First-principles data

* Cd3SeTe2 in P6_3mc, hexagonal: Stillinger-Weber (force field) (remark: without LO-TO splitting) highest-frequency Γ mode without LO–TO splitting 237 cm⁻¹
* AlGaAs2 in Cm, monoclinic: DFT (PBEsol) lattice constant a 14.91 Å, lattice constant b 4.015 Å, cell length c 6.939 Å, D_calc 4.452 g cm⁻³, mean nearest-neighbour (NN) spacing 2.458 Å, conventional-cell β 117.7 °
* SnTiS4, freestanding sheet, +2.4% biaxial strain in its plane: DFT (PBE) calculated minimum direct band gap 0.679 eV
* Hf2Nb5N7 in C2/m: r2SCAN meta-GGA N(E) within ~0.4 eV of E_F 0.366 states/eV per atom
* SnAuCu in I4/mmm, tetragonal, -3% biaxial strain in the (110) plane: DFT (PBE) lattice constant a 4.201 Å, cell length c 12.57 Å, D_calc 11.39 g cm⁻³, mean nearest-neighbour (NN) spacing 2.684 Å, shortest Cu–neighbor distance in the first coordination shell 2.661 Å, d_max from Cu to its first coordination shell 3.077 Å
* GaCu2BS4 in I-4, tetragonal: DFT (PBE) calculated bandgap energy 1.6 eV
* In8Te2Se5S in Pm, monoclinic: MACE-MPA-0+D3(BJ) (machine-learned potential) atomic volume 31 Å^3/atom
* trigonal tellurium, +0.5% biaxial strain in the (0001) plane: GW (G0W0@PBEsol) calculated bandgap energy 0.5 eV; vs observed: unstrained Te (hexagonal, P3121): band gap 0.33 eV